Calculated properties

According to SOGGA, BiCuCa (No. 186) (remark: without LO-TO splitting) has a highest optical phonon frequency at Γ of 229 cm⁻¹.
According to MACE-MPA-0+D3(BJ) (machine-learned potential), Ge2S3Se (No. 8) (remark: without LO-TO splitting) has a highest optical phonon frequency at Γ of 424 cm⁻¹.
At the MACE-MPA-0 (machine-learned potential) level, GaYN2 (No. 164) (remark: without LO-TO splitting) shows a highest optical phonon frequency at Γ of 575 cm⁻¹.
At the GFN1-xTB (tight binding) level, B3AlN3As (No. 25) (remark: without LO-TO splitting) shows a highest optical phonon frequency at Γ of 1069 cm⁻¹.